Calculated properties

Mo3TaSe4Te4 (space group Pm) by r2SCAN+rVV10 => volume 23.8 Å³ per atom